DFT results

α-cristobalite SiO2(101) with 4.9 single silanols per nm², band of the C-H stretch of CH3 bonded to N (one mode per cell) at the reacting site after the step O-H* + HfCp(NMe2)3 → O-Hf(NMe2)3* + CpH, 1.6 nm² cell by r2SCAN+rVV10 (remark: the product may have lower forms) => d_avg of the bonds involved in the stretching mode 1.089 Å, Cartesian force constant of the bonded pair projected onto the bond axis 30.6 eV/Å²